DFT results

Compound & Symmetry & Case & Method & Result \\
\hline
La$_{2}$FeCrO$_{6}$ & No. 14 & - & HSE06 & average volume per atom 12 Å³ per atom \\
Zr$_{2}$Co$_{2}$Pb & No. 127 & (110) surface plane, slab: large & the study of adsorption in BEEF-vdW (on RPBE's structures) & σ$_{BEEF}$-vdW(ΔE$_{ads}$(H)) 0.08 eV \\